First-principles data

Formula  Case  Method  Remark  Result
a-SiO2 surface with an areal OH density of 4.1 × 10¹⁴ cm⁻²  reaction O-H* + O-Sn(OMe)3* → (O)2Sn(OMe)2* + MeOH (later ligand exchange; following O-H* + Sn(OMe)4 → O-Sn(OMe)3* + MeOH; the grafted Sn is bonded to one O and one OH of the surface), lateral cell size 1.45 nm²  transition-state theory on HSE06-D3(BJ)//r2SCAN+rVV10 with a CCSD(T) cluster correction  r2SCAN+rVV10 missed its lab check on barriers; one patch of a glass that a learned potential made; the products lie above the transition state  common logarithm of the barrier-crossing rate coefficient in s⁻¹ at 100 °C 4.7; common logarithm of the barrier-crossing rate coefficient in s⁻¹ at 200 °C 6.4; common logarithm of the barrier-crossing rate coefficient in s⁻¹ at 300 °C 7.5; common logarithm of the barrier-crossing rate coefficient in s⁻¹ at 400 °C 8.3
(0001) surface of β-Si3N4 covered with NH2 (6.0 nm⁻²) and NH (6.0 nm⁻²)  reaction N-H* + BEt3 → N-BEt2* + C2H6 (first ligand exchange), lateral cell size 1.50 nm²  transition-state theory on HSE06-D3(BJ)//r2SCAN+rVV10 with a CCSD(T) cluster correction  r2SCAN+rVV10 missed its lab check on barriers  decadic logarithm of the unimolecular rate constant (s⁻¹) for reaction of the adsorbed complex at 100 °C -8.8; decadic logarithm of the unimolecular rate constant (s⁻¹) for reaction of the adsorbed complex at 200 °C -4.1; decadic logarithm of the unimolecular rate constant (s⁻¹) for reaction of the adsorbed complex at 300 °C -1.1; decadic logarithm of the unimolecular rate constant (s⁻¹) for reaction of the adsorbed complex at 400 °C 1.1